Computed values

optB88-vdW//rev-vdW-DF2 run on the reaction CH3OH* → CH3O* + H* on Ir(111) precovered with 2.9 CH2CHCH2 per nm², 1.03 nm² cell (remark: the same calculation in rev-vdW-DF2 missed its lab check on clean surfaces' barriers; it binds differently on the clean surface) finished: energy of the transition state less that on the clean surface, both relative to the gas = 0.02 eV
rev-vdW-DF2 run on Ta(CH3)3Cl2* → Ta(CH3)3Cl* + Cl* step on Si-terminated TaSi2(10-12) at a CH3 precoverage of 6.5 nm⁻², supercell area of 1.53 nm² (remark: this method missed its lab check on clean surfaces' barriers; the saddle has no imaginary mode on a rigid slab; the surface itself rearranges; the layer rearranges into a higher form than its reference, and a lower one may exist; it binds differently on the clean surface) finished: energy of the transition state less that on the clean surface, both relative to the gas = 2.34 eV
rev-vdW-DF2 run on reaction Ru(C2H5)Cp(CO)2* → RuCp(CO)2* + C2H5* on Ru(10-15) precovered with 1.8 (Cp) per nm², supercell area of 1.69 nm² (remark: this method missed its lab check on clean surfaces' barriers; the barrier may be far too high, as the path may not begin at the reactant's lowest pose; it binds differently on the clean surface) finished: energy of the transition state less that on the clean surface, both relative to the gas = 0.33 eV
rev-vdW-DF2 run on dissociation of adsorbed N2H4 into adsorbed NH2NH and H on Mo(321) with 1.2 preadsorbed ethylbenzene molecules per nm², 1.67 nm² cell, PhEt: ethylbenzene (remark: this method missed its lab check on clean surfaces' barriers; the clean surface's cell may differ in width) finished: energy of the transition state less that on the clean surface, both relative to the gas = 0.09 eV